First-principles data

compound; symmetry; case; functional; remark; ionisation energy [eV]; experiment
Ga1 N4 Sc1 Y2; #160; (11-20) surface plane, slab thickness = 6.6 Å; PBEsol; -; 3.4; -
HfSeS; -; sheet; TPSS; -; 5.9; -
ordered GaSe0.5S0.5; #160; two-dimensional (2D) nanosheet, 1-layer-thick film; LDA; doubtful; 6.2; -
GePbCSn; R3m; (11-20) surface, 4.1 Å film; PW91+SOC; -; 4.5; -
Mg1 N1 Se3; -; two-dimensional (2D) nanosheet; PBEsol; -; 5.4; -
Ge5STe4; Cm; (010) surface, 8.2 Å film; LDA; -; 4.9; -
Al1 Ga1 In1 P3; #44; (0 1 0) surface plane, slab thickness = 6.0 Å; PBE; -; 5.3; -
moganite (SiO2); #15; (0 0 1) surface plane, slab thickness = 13.7 Å; PBEsol; -; 6.8; SiO2 (amorphous): ionisation energy = 9.4 eV
Ga5As4Sb; Imm2; (100) surface, 8.2 Å film; PBE+D3; -; 4.8; -
Sn3SSe2; P-3m1; (10-10) surface, 14.4 Å film; PBEsol; -; 4.5; -
ordered Sb2S1.5Te1.5; #8; two-dimensional (2D) nanosheet, 1-layer-thick film; PBE+D3(BJ); doubtful; 5.7; -
rock-salt ScN; #225; (1 1 0) surface plane, slab thickness = 6.4 Å; RPBE; -; 3.3; -
Al2 C1 S1; #160; (11-20) surface plane, slab thickness = 13.8 Å; PBE; -; 4.7; -
As1 B4 N2 P1; #156; (11-20) surface plane, slab thickness = 5.9 Å; PBE; doubtful: the cells may differ in a second way, such as a distortion that only some of them made, so their differences needn't come from the stated change; 5.3; -
Janus SnSSe; -; two-dimensional (2D) nanosheet, layer count 3; r2SCAN+D3(BJ); doubtful; 6.7; -
O2 Zr1; -; (010)-oriented slab, thickness ~8 Å, Hf replacing the outermost Zr atoms; PBEsol; -; 3.9; -